First-principles data

With r2SCAN, we obtain for Ru₈W [I4/mmm] a lattice constant a of 8.089 Å, a lattice constant c of 3.800 Å, a density of 13.25 g/cm³ and a mean distance to the nearest neighbour of 2.672 Å.
Calculations on Ni₅PdTe₆Se₂ [R3m] (biaxially strained by +2% in the (0001) plane) with r2SCAN yield a lattice constant a of 7.578 Å, a lattice constant c of 18.24 Å, a density of 7.268 g/cm³, a mean distance to the nearest neighbour of 2.480 Å, a shortest distance from Ni to its first shell of neighbours of 2.335 Å and a longest distance from Ni to its first shell of neighbours of 2.601 Å.
Calculations on LiN3 [R-3m] with PBEsol yield a lattice constant a of 3.244 Å, a lattice constant c of 14.29 Å, a density of 1.873 g/cm³, a mean distance to the nearest neighbour of 1.442 Å, a shortest distance from Li to its first shell of neighbours of 2.224 Å and a longest distance from Li to its first shell of neighbours of 2.224 Å. As measured, LiN3 (monoclinic, C2/m) has a density of 1.83 g/cm³.
Calculations on Sn₂CuSb₃ [Cm] (biaxially strained by -1% in the (001) plane) with r2SCAN yield a lattice constant a of 7.659 Å, a lattice constant b of 13.29 Å, a lattice constant c of 7.781 Å, a density of 5.918 g/cm³, a mean distance to the nearest neighbour of 2.658 Å and a shortest distance from Cu to its first shell of neighbours of 2.513 Å.
Calculations on Al₂ScLaO₆ [Imm2] (biaxially strained by -0.8% in the (001) plane) with r2SCAN yield a lattice constant a of 5.258 Å, a lattice constant b of 7.355 Å, a lattice constant c of 5.251 Å, a density of 5.460 g/cm³, a mean distance to the nearest neighbour of 1.954 Å and a shortest distance from Sc to its first shell of neighbours of 2.171 Å.
With r2SCAN, we obtain for ordered Mg₀.₄Zn₀.₆O [Imm2] (biaxially strained by -1.5% in the (001) plane) a lattice constant a of 3.188 Å, a lattice constant b of 15.91 Å, a lattice constant c of 4.626 Å, a density of 4.596 g/cm³, a mean distance to the nearest neighbour of 1.961 Å and a shortest distance from Mg to its first shell of neighbours of 1.954 Å.
Calculations on Sn₄Ni₃CaO₁₂ [Im-3] with PBE+U yield a lattice constant a of 7.791 Å.
With HSE06, we obtain for Zr₂La₂O₇ [Fd-3m] a lattice constant a of 10.78 Å, a density of 6.064 g/cm³, a mean distance to the nearest neighbour of 2.163 Å, a shortest distance from O to its first shell of neighbours of 2.098 Å and a longest distance from O to its first shell of neighbours of 2.335 Å. Experimentally, Zr2La2O7 (Fd-3m) has a = 10.774 Å (pyrochlore, powder XRD) and a density of 6.0941 g/cm³ (pyrochlore, ceramic, theoretical density from XRD cell, X-ray lattice parameter).